Simulation summary

amorphous-phase Ga2O3, one Kr atom; r²SCAN+rVV10 (remark: not checked against measurements; a learned potential made the glass); median lowest-site insertion energy E_ins (5 cells, free-gas reference, negative = bound) 1.20 eV; median solution energy over 5 cells with zero-point correction (most favourable site in each, relative to the free gas, negative if bound) 1.23 eV
amorphous-phase InGaZnO4, one Ne atom; r²SCAN+rVV10 (remark: not checked against measurements; a learned potential made the glass); median lowest-site insertion energy E_ins (5 cells, free-gas reference, negative = bound) 0.47 eV; median solution energy over 5 cells with zero-point correction (most favourable site in each, relative to the free gas, negative if bound) 0.50 eV
amorphous ZrSiO4, one H2O molecule; r²SCAN+rVV10 (remark: not checked against measurements; a learned potential made the glass; for the intact gas, which may also react with the glass); median lowest-site insertion energy E_ins (5 cells, free-gas reference, negative = bound) -1.29 eV; median solution energy over 5 cells with zero-point correction (most favourable site in each, relative to the free gas, negative if bound) -1.16 eV
amorphous-phase MgAl2O4, one H2O molecule; rev-vdW-DF2 on r²SCAN+rVV10 geometries (remark: not checked against measurements; a learned potential made the glass; for the intact gas, which may also react with the glass); median lowest-site insertion energy E_ins (5 cells, free-gas reference, negative = bound) -0.32 eV